Simulation summary

Within r²SCAN-D4//ωB97X-D3(BJ), an intermediate of the gas-phase reaction CoCp2 + Si(OCH3)(OSiH3)3 → Co(CH3O)Cp + Si(OSiH3)3(cyclo[CHCHCHCHCH]) (doublet, with both the old and the new bonds; second reactant: a molecular model of a methoxy group; surface modeled: silica) (remark: not checked against measurements) is found to have an enthalpy at 298 K relative to the separated reactants of 121.6 kJ/mol.

Within ωB97M-V//ωB97X-D3(BJ), the encounter complex of MoCl₅ and SiHCl preceding the gas-phase insertion that yields Mo(SiHCl₂)Cl₄ (doublet) (remark: not checked against measurements) is found to have an enthalpy at 298 K relative to the separated reactants of -124.0 kJ/mol.

the reactant complex of the gas-phase ligand exchange SiH(N(CH3)2)3 + Zn(C2H5)2 → Si(CH2CH3)(N(CH3)2)3 + ZnH(C2H5) (singlet) was studied in r²SCAN-D4//ωB97X-D3(BJ) (remark: not checked against measurements), where its enthalpy at 298 K relative to the separated reactants equals -33.5 kJ/mol.

Within PBE0-D3(BJ)//ωB97X-D3(BJ), the pre-reaction complex of the gas-phase protonolysis Ta(N(CH₃)₂)5 + N₂H₄ → Ta(N(CH₃)₂)4(NH₂NH) + HN(CH₃)₂ (singlet) (remark: not checked against measurements) is found to have an enthalpy at 298 K relative to the separated reactants of -47.1 kJ/mol.

Within PW6B95-D3(BJ)//ωB97X-D3(BJ), the product complex of the gas-phase ligand exchange Pt(MeCp)(CH3)3 + Al(C2H5)3 → Pt(C2H5)(MeCp)(CH3)2 + Al(C2H5)2(CH3) (singlet) (remark: not checked against measurements) is found to have an enthalpy at 298 K relative to the separated reactants of -46.2 kJ/mol.

Within r²SCAN-D4//ωB97X-D3(BJ), the encounter complex for gas-phase conversion of PtHF₅ and AlH₃ into PtH₂F₄ and AlH₂F by ligand exchange (triplet) (remark: not checked against measurements; a species has a lower, rearranged form; strong spin-orbit coupling is left out) is found to have an enthalpy at 298 K relative to the separated reactants of -371.7 kJ/mol.

Within r²SCAN-D4//ωB97X-D3(BJ), the pre-reaction complex of the gas-phase protolysis Sc(OH)₂Br + H₂O → Sc(OH)₃ + HBr (singlet) (remark: not checked against measurements) is found to have an enthalpy at 298 K relative to the separated reactants of -101.8 kJ/mol.

the product complex of the gas-phase ligand exchange Rh(Me-amd)(CO)2 + Al(CH3)3 → Rh(CH3)(CO)2 + Al(Me-amd)(CH3)2 (singlet; Me-amd: N,N'-dimethylacetamidinate) was studied in PBE0-D3(BJ)//ωB97X-D3(BJ) (remark: not checked against measurements), where its enthalpy at 298 K relative to the separated reactants equals -151.9 kJ/mol.

Within ωB97M-V//ωB97X-D3(BJ), the reactant complex of the gas-phase ligand exchange TaH3Cp2 + Al(CH3)3 → TaH2(CH3)Cp2 + AlH(CH3)2 (singlet) (remark: not checked against measurements) is found to have an enthalpy at 298 K relative to the separated reactants of -71.4 kJ/mol.

the product adduct in the gas-phase ligand-exchange reaction of GaHF₂ with BH₃ to give GaH₂F and BH₂F (singlet) was studied in PW6B95-D3(BJ)//ωB97X-D3(BJ) (remark: not checked against measurements), where its enthalpy at 298 K relative to the separated reactants equals -153.2 kJ/mol.

Within PW6B95-D3(BJ)//ωB97X-D3(BJ), the pre-abstraction complex for Ga(CH₃)₃ + NH₂ → Ga(CH₂)(CH₃)₂ + NH₃ (gas phase) (doublet) (remark: not checked against measurements) is found to have an enthalpy at 298 K relative to the separated reactants of -88.6 kJ/mol.

the product complex of the gas-phase protolysis Ta(CH3O)5 + HCl → Ta(CH3O)4Cl + CH3OH (singlet) was studied in PBE0-D3(BJ)//ωB97X-D3(BJ) (remark: not checked against measurements), where its enthalpy at 298 K relative to the separated reactants equals -98.8 kJ/mol.

Within ωB97M-V//ωB97X-D3(BJ), the reactant complex of the gas-phase silylation InF3 + SiH2Cl2 → In(SiHCl2)F2 + HF (singlet) (remark: not checked against measurements) is found to have an enthalpy at 298 K relative to the separated reactants of -60.7 kJ/mol.

Within PBE0-D3(BJ)//ωB97X-D3(BJ), the product-side complex in the gas-phase protolytic ligand exchange GaClF₂ + HCl → GaCl₂F + HF (singlet) (remark: not checked against measurements) is found to have an enthalpy at 298 K relative to the separated reactants of -72.3 kJ/mol.

the product adduct in the gas-phase ligand-exchange reaction of Hf(CH₃O)₄ with Zn(C₂H₅)₂ to give Hf(C₂H₅)(CH₃O)₃ and Zn(C₂H₅)(CH₃O) (singlet) was studied in PBE0-D3(BJ)//ωB97X-D3(BJ) (remark: not checked against measurements), where its enthalpy at 298 K relative to the separated reactants equals -49.8 kJ/mol.

the product complex of the gas-phase protonolysis Ti(CH₃CH(CH₃)O)4 + HCOOH → Ti(CH₃CH(CH₃)O)3(HCOO) + CH₃CH(CH₃)OH (singlet) was studied in PW6B95-D3(BJ)//ωB97X-D3(BJ) (remark: not checked against measurements), where its enthalpy at 298 K relative to the separated reactants equals -64.0 kJ/mol.